Calculated properties

The reaction O-Si(nPr)Cl2* + H2O → O-SiCl2(OH)* + C3H8 (co-reactant's ligand exchange; following O-H* + Si(nPr)Cl3 → O-Si(nPr)Cl2* + HCl; the grafted Si is bonded to one O of the surface) on α-cristobalite SiO2(101) with 4.9 single silanols per nm² (1.63 nm² cell) was studied in r²SCAN+rVV10, where its length of the new Si-O bond in the product equals 1.59 Å.